DFT results

HSEsol run on Ru2Rh3Pt4 in C2/m, (100) surface, 10.9 Å film finished: calculated energy band gap = 0.00 eV
HSE06 run on (101) YCuBi₂ surface in P4/nmm, 8.1 Å thick finished: calculated energy band gap = 0.00 eV
vdW-DF2 run on Rh2Co4Pt in R3m finished: calculated energy band gap = 0.00 eV
HSE06 run on (10-11) Eu₂O₂S surface in P-3m1, 11.9 Å thick (remark: doubtful) finished: calculated energy band gap = 0.71 eV
PBE0 run on Al2Te2S3 in C2/m finished: calculated energy band gap = 1.88 eV
HSE06+D3 run on HfSn₂PtSe₈ in Cm, freestanding sheet, layer count 2 finished: calculated energy band gap = 1.41 eV
HSE06 run on (110) Zr₂TiAu surface in P4/mmm, 8.8 Å thick finished: calculated energy band gap = 0.00 eV
GLLB-SC run on RbAuBr4 in P21/c, (001) surface, 4.4 Å film finished: calculated energy band gap = 2.69 eV